First-principles data

| Crystal | Symmetry | System | Functional | Remark | Result |
|---|---|---|---|---|---|
| Sr2Zn3Ga4Ge | P-4m2 | neutral Sr-on-Zn antisite (4-fold site), 30-atom cell | HISS | - | DOS within ~0.4 eV of E_F 0.236 states/eV per atom |
| W2Mo3NbCN5 | Pm, no. 6 | - | MS-B86bl | doubtful: it includes the strain energy of another functional's geometry | NbW5CN5–NbMo5CN5 mixing energy (Pm endmembers as reference) -12.08 meV atom⁻¹ |
| Ga2InN2As | P3m1, no. 156 | - | DFT (r2SCAN) | - | atomic volume 16.3 Å3/atom |
| ordered Hg0.75Zn0.25Te | R3m, no. 160 | - | Stillinger-Weber (force field) | - | atomic volume 32.2 Å3/atom |
| Al6Cu6Ti | C2/m, no. 12 | - | DFT (PBEsol) | - | DOS within ~0.4 eV of E_F 0.327 states/eV per atom |
| pyrite-type palladium pernitride | - | - | HISS | - | theoretical minimum vertical band gap 0.468 eV |
| LaCN2F | - | (110) film, about 13 Å thick (on the ordered crystal's own axes) | vdW-DF3-opt2 | - | valence band maximum below the vacuum level 5.54 eV |
| Sr2TeBr2 | P-3m1 | - | HSE06+D3(BJ) | - | theoretical widest DOS gap near the Fermi level E_F 3.747 eV; theoretical occupied-unoccupied gap 3.747 eV |
| Pt3LaSb | I4mm, no. 107 | (100) surface, film thickness 12.5 Å | mBEEF | - | DOS within ~0.2 eV of E_F 0.524 states/eV per atom |
| Ba4MnTaO8 | Cmmm | neutral H interstitial, 28-atom cell | DFT (PBEsol) | - | net spin magnetization integrated over the cell 8.999 μ_B; largest local magnetic moment (spin contribution) 4.235 μ_B |
| Zn2CdS2Se | P63mc, no. 186 | neutral S monovacancy (next to 4 Zn), 48-atom supercell, referenced to the pure elements | PET-OMat-S+D3(BJ) (machine-learned potential) | - | formation energy 3.75 eV |
| ordered Cd0.625Hg0.375Se0.5Te0.5 | Pm, no. 6 | Ag on the Hg site (site 1 of 3), 1 out of 6 | hybrid DFT (HSE06) | doubtful: it includes the strain energy of another functional's geometry | substitution energy 0.95 eV |
| Ni3PdPtFe5 | Amm2, no. 38 | (010) surface, film thickness 7.2 Å | hybrid DFT (HSE06) | doubtful: it includes the strain energy of another functional's geometry | surface energy γ 1.99 J m⁻² |
| Mg3HfTi2N6 | C2/m | (010) surface, 9.2 Å film | DFT (PBEsol) | - | valence band maximum below the vacuum level 4.42 eV |
| AlTa3 | Pm-3n, no. 223 | - | hybrid DFT (HSE06) | - | DOS within ~0.4 eV of E_F 0.988 states/eV per atom |
| Ti3WC4 | I4/mmm, no. 139 | (100) surface, film thickness 8.6 Å | PET-OMat-S (machine-learned potential) | - | surface energy γ 1.36 J m⁻² |